At the DFT-r2SCAN level, an O atom (bonded to 1 In and 2 Ga; 2.87 Å from the defect) at an O vacancy with one H 2.3 Å away (charge -1; as H on metal; the missing O was bonded to 1 In and 3 Ga; the metals nearest to the vacant site are Ga at 1.6 Å, Ga at 1.7 Å, Ga at 2.3 Å, In at 2.7 Å and Ga at 3.3 Å) in amorphous oxide of In and Ga in the atomic ratio 1:2 (remark: not checked against measurements; a learned potential made the glass; metals trap two of the electrons, and in HSE06 such forms are almost never as stable as charge +1; without the cell's charged background, about 0.2 eV higher per unit of positive charge; with the core hole its sign may differ) shows an initial-state O 1s binding-energy shift (relative to its element's mean in the defect-free film) of -0.29 eV and an initial-state O 1s binding-energy shift (relative to the same atom without the defect) of -0.05 eV.
According to ωB97X-D3(BJ), gas-phase ligand exchange between Ti(CH₃)Cl₃ and SiH₂Cl₂ to form TiHCl₃ and SiHCl₂CH₃ has an activation entropy at 298 K and 1 bar (from separated reactants, singlet path) of -194.5 J/(mol K) and a zero-point contribution to the activation enthalpy (from separated reactants, singlet path) of 10.9 kJ/mol.